First-principles data

PET-MAD-S 1.6 (machine-learned potential) run on TaTiSi (space group I4/mmm) finished: bulk modulus = 153 GPa
PET-OMAD-S (machine-learned potential) run on cadmium mercury zinc sulfide CdHgZn₂S₄ (space group I4̄, tetragonal) finished: bulk modulus = 67 GPa
PET-OMat-S (machine-learned potential) run on Hf4SiGe3 (space group Pm) finished: bulk modulus = 129 GPa
GGA-PBEsol run on Y₃RhZn₂ intermetallic (space group P4/mmm, tetragonal) finished: bulk modulus = 80 GPa
PET-OMat-S (machine-learned potential) run on MgLuZn intermetallic (space group P6̄2m, hexagonal) finished: bulk modulus = 54 GPa
PET-MAD-S 1.6 (machine-learned potential) run on W₄Nb₂C₃Si₃ (space group P3m1, trigonal) finished: bulk modulus = 235 GPa
GGA-PBEsol run on Nb₂ReZn intermetallic (space group P4/mmm, tetragonal) finished: bulk modulus = 206 GPa
r²SCAN run on BaBTe₃ (space group P1, triclinic) finished: bulk modulus = 18 GPa
PET-OMat-S (machine-learned potential) run on CrCu5 (space group Cmmm) (remark: not the ground state) finished: bulk modulus = 128 GPa
PET-OMat-S (machine-learned potential) run on Ba₂SrLa₃Ca₆ intermetallic (space group I4mm, tetragonal) finished: bulk modulus = 16 GPa
PET-OMat-S (machine-learned potential) run on bismuth indium selenide BiInSe₃ (space group P2₁/m, monoclinic) finished: bulk modulus = 30 GPa
MACE-MPA-0 (machine-learned potential) run on cesium potassium rubidium telluride Cs₄KRb₃Te₄ (space group P4̄3m, cubic) finished: bulk modulus = 12 GPa
PET-MAD-S 1.6 (machine-learned potential) run on ordered ZnTe₀.₇₅Se₀.₂₅ (space group P4̄3m, cubic) finished: bulk modulus = 49 GPa
GGA-PBEsol run on TiMo2Ru (space group I4/mmm) finished: bulk modulus = 250 GPa
rVV10 run on PbGe₅P₆ (space group Cm, monoclinic) finished: bulk modulus = 41 GPa
HSE run on LiMoOsIn intermetallic (space group F4̄3m, cubic) finished: bulk modulus = 193 GPa
GGA-PBEsol run on YRhAuIn intermetallic (space group Pmmm, orthorhombic) finished: bulk modulus = 121 GPa
GGA-PBEsol run on HfPt₂Au intermetallic (space group I4/mmm, tetragonal) finished: bulk modulus = 230 GPa
GGA-PBEsol run on WMoRu₄Cu₂ intermetallic (space group Amm2, orthorhombic) finished: bulk modulus = 293 GPa
PET-OMat-S (machine-learned potential) run on Y4Ir3Pd (space group P4/mmm) finished: bulk modulus = 114 GPa
GGA-PBEsol run on beryllium zinc lead nitride BeZnPb₂N₄ (space group I4̄, tetragonal) finished: bulk modulus = 135 GPa
GGA-PBEsol run on Cu₅AuGa₂ intermetallic (space group I4/mmm, tetragonal) finished: bulk modulus = 152 GPa
HSE run on BaPtGa₃ intermetallic (space group I4mm, tetragonal) finished: bulk modulus = 67 GPa
MACE-MPA-0 (machine-learned potential) run on magnesium cadmium zinc oxide Mg₂CdZnO₄ (space group R3m, rhombohedral) finished: bulk modulus = 149 GPa
GGA-PBEsol run on barium gallium silicide Ba₂GaSi (space group Amm2, orthorhombic) finished: bulk modulus = 28 GPa
PET-OMAD-S (machine-learned potential) run on lead germanide Pb₃Ge₁₁ (space group R3m, rhombohedral) finished: bulk modulus = 50 GPa
MACE-MPA-0 (machine-learned potential) run on Nb4CN3 (space group Pmm2) finished: bulk modulus = 352 GPa
SevenNet-0+D3(BJ) (machine-learned potential) run on rubidium potassium sulfide RbKS (space group P4/nmm, tetragonal) finished: bulk modulus = 19 GPa
rVV10 run on CoAsO₄ (space group C2/m, monoclinic) finished: bulk modulus = 80 GPa
GGA-PBEsol run on TaRu5Al4 (space group P4/mmm) finished: bulk modulus = 228 GPa
PET-OMAD-S (machine-learned potential) run on YNbN2 (space group P63/mmc) finished: bulk modulus = 227 GPa
HSE run on rubidium lead phosphide Rb₄PbP₂ (space group R3̄m, rhombohedral) finished: bulk modulus = 11 GPa